Simulation summary

| compound | space group | system | theory | remark | result | measured |
|---|---|---|---|---|---|---|
| (001)-oriented C54 TiSi2 surface | Fddd, No. 70 | 10.7 Å thick film | PET-MAD-S 1.6 (machine-learned potential) | - | surface energy per unit area 1.9 J/m² | - |
| HfIrSi2 | Pmn21 | (100) surface, 8.1 Å film | DFT-PBEsol | - | WF 4.6 eV | - |
| 2H-SnS2 | - | - | PBE+D3(BJ) | - | directionally averaged hole effective mass (harmonic mean) 0.669 m_e | - |
| (11-20)-oriented HgZnSeTe surface | R3m, No. 160 | 8.6 Å thick film | PET-MAD-S 1.6 (machine-learned potential) | - | surface energy per unit area 0.3 J/m² | - |
| TiSSe | - | 2D form | revPBE | - | WF 5.3 eV | - |
| S | P3_121, No. 152 | - | HSE06@PBE | - | calculated bandgap 2.7 eV | S (Fddd): band gap = 2.6 eV (300 K) |
| CrTaO4 | Cmmm | (100) surface, 9.7 Å film | DFT-PBEsol | - | ⟨d_NN⟩ 1.909 angstrom; slab thickness d between the centres of the outermost atoms 8.815 angstrom; shortest interatomic contact 1.813 angstrom | - |
| ZnNi2O4 | Fd-3m | - | rSCAN | - | magnetic moment 0.3 μB per atom | - |
| 1T-HfS2 | - | 2D form, 1L | DFT-HSE06 | - | VBM depth below vacuum 6.9 eV | - |
| tungsten molybdenum nitride (WMoN) | I-4m2, No. 119 | - | MACE-MPA-0 (machine-learned potential) | - | formation energy from the elements -0.2 eV atom⁻¹ | - |
| Ta5NbC6 | C2/m | (100) surface, 9.4 Å film | DFT-PBEsol | - | DOS near E_F (about ±0.2 eV) 0.387 states/eV per atom | - |
| alpha-quartz SiO2 | P3121 | (0001) surface, 5.5 Å film | DFT-PBE | - | VBM depth below vacuum 8.3 eV | SiO2 (amorphous): ionisation energy = 9.4 eV |
| CuGaSeTe | I2_12_12_1, No. 24 | Sb_{Se} center, 1 of 8 replaced | DFT (LDA) | - | calculated highest occupied to lowest unoccupied eigenvalue gap 0.000 eV | - |
| wurtzite-derived β-CuGaO2 | - | neutral Va_{O} center (site 1 of 2), 32 atoms per supercell, pure elements as reference | DFT-r2SCAN | doubtful: it includes the strain energy of another functional's geometry | formation energy E_f 2.9 eV | - |
| Al2Cu intermetallic | - | (110) thin film, ~12 Å thick | DFT-PBEsol | - | WF 4.5 eV | - |
| silver chromium sulfide (AgCrS2) | R3m, No. 160 | neutral Va_{Ag} center, calculated in a cell of 28 atoms | DFT (LDA) | - | total magnetization of the cell 20 μB; largest single-site spin moment (m_max) 3.049 μB | - |
| ThAl2Pt | Cmcm | - | MACE-MPA-0 (machine-learned potential) | - | volume 20 A^3/atom | - |
| majindeite (Mg2Mo3O8) | - | F_{O} center (next to 1 Mg and 3 Mo), 1 of 16 replaced | DFT-PBEsol | doubtful: the cells may differ in a second way, such as a distortion that only some of them made, so their differences needn't come from the stated change | a 5.776 angstrom; lattice constant c 10.12 angstrom; mean dopant-site bond length (CN = 4) 2.208 angstrom; relative change in volume per atom -0.967 % | - |
| ordered SnSe0.5S1.5 | P-3m1, No. 164 | 2D form, 2-layer-thick film | r2SCAN+D3(BJ) | - | average electron effective mass 0.37 m_e | - |
| lithium silver germanide (LiAg2Ge) | - | (110) thin film, thickness ~9 Å, In replacing the outermost Ag atoms | DFT (LDA) | - | DOS near E_F (about ±0.2 eV) 0.277 states/eV per atom | - |
| Ti4NbRu5 | P4/m | (101) surface, 11.2 Å film | DFT (LDA) | - | WF 3.6 eV | - |
| cesium nickel oxide (Cs2NiO2) | I4/mmm, No. 139 | (110)-oriented surface, 12.3 Å thick film | PBE+U | - | magnetic moment 0.4 μB per atom | - |
| tin zirconium titanium oxide (Sn2ZrTiO6) | P4mm, No. 99 | - | DFT-PBE | - | max. Γ phonon freq. (computed cell) 783.4 1/cm; directionally averaged hole effective mass (harmonic mean) 0.541 m_e | - |
| CaAg intermetallic | P4/mmm, No. 123 | - | PW91 | - | DOS near E_F (about ±0.4 eV) 0.685 states/eV per atom | - |
| MnCo2Ni intermetallic | Pmm2, No. 25 | - | MEAM (force field) | - | volume 11 A^3/atom | - |
| rock-salt InN | Fm-3m | neutral B interstitial, 32-atom cell | PBE+D3(BJ) | doubtful | DOS near E_F (about ±0.4 eV) 0.075 states/eV per atom | - |
| iron nickel boride (FeNiB2) | Amm2, No. 38 | (010)-oriented surface, 8.6 Å thick film | DFT-PBEsol | - | DOS near E_F (about ±0.2 eV) 0.567 states/eV per atom; spin polarisation in the vicinity of the Fermi level -23.15 %; largest single-site spin moment (m_max) 1.866 μB | - |
| CdPt3 intermetallic | Pm-3m, No. 221 | In_{Cd} center, 1 of 8 replaced | DFT-PBEsol | - | DOS near E_F (about ±0.4 eV) 0.803 states/eV per atom | - |
| zirconium ruthenium nitride (ZrRuN2) | R-3m, No. 166 | (11-20)-oriented surface, 9.9 Å thick film | r2SCAN+rVV10 | doubtful: it includes the strain energy of another functional's geometry | surface energy per unit area 3.4 J/m² | - |
| NaBiSeTe | R3m, No. 160 | - | SevenNet-0 (machine-learned potential) | - | K_0 29 GPa | - |
| (001)-oriented rocksalt AlAs surface | - | 5.2 Å thick film | LDA (VWN) | doubtful: it includes the strain energy of another functional's geometry | surface energy per unit area 0.5 J/m² | - |
| (11-20)-oriented Bi-I surface | - | 4.6 Å thick film | DFT (LDA) | - | surface energy per unit area 0.4 J/m² | Bi (phase not stated): mean surface energy = 0.5 J/m² (513 K) |